a free-standing (211) film of 4 cation layers cut from antipolar orthorhombic (Pbca) Hf0.5Zr0.5O2, indexed on a 10.0 × 5.2 × 5.1 Å cell, Hf and Zr in alternate planes, bare | one-shot HSE06 on r2SCAN+rVV10 orbitals and geometries (remark: not checked against measurements) | surface energy per unit area (mean of both faces): 1.19 J/m^2 | energy above the bulk monoclinic (P21/c) polymorph: 474.4 meV per cation | parent bulk phase energy with the monoclinic (P21/c) bulk set to zero: 54.8 meV per cation
free-standing ZrO2 slab (parent phase: tetragonal P42/nmc, orientation: (112), cation layers: 8), planes indexed using lattice constants 3.6, 3.6, 5.2 Å, after adsorption of 2 H2O on each face of the 37 Å² cell | LDA on r2SCAN+rVV10 geometries (remark: the same calculation in r2SCAN+rVV10 missed its lab check; it may have no barrier to the lower form; only metastable) | surface energy per unit area (mean of both faces, relative to the crystal and free H2O at 0 K): 0.08 J/m^2 | adsorption energy per H2O relative to the bare film (negative if favorable): -1.980 eV